First-principles data

At the HSE06 level, As on Ga's site near the interface of HfO2 on GaAs(110) (1.1 Å into the GaAs from interface 2, the lower (110) face of GaAs against HfO2, at a site bonded to 3 As + 1 O) (remark: one site in one model; one charge is only metastable; this method missed its lab check) shows a +1/0 CTL relative to the GaAs VBM of -0.11 eV, a trap level (+1/0) below EC of GaAs of 1.36 eV, a +1/0 trap level above the valence band edge of amorphous HfO2 of 3.00 eV and a trap depth below the conduction band of amorphous HfO2, +1/0 transition of 2.56 eV. According to TASK, an O vacancy with extra F near the Ga-terminated GaAs(001)/Al2O3 interface (0.1 Å into the amorphous Al2O3 from interface 1, the upper cation-terminated (001) face of GaAs against Al2O3) (remark: one site in one model; one charge is only metastable; the same calculation in HSE06 missed its lab check) has a +1/0 CTL relative to the GaAs VBM of 1.83 eV.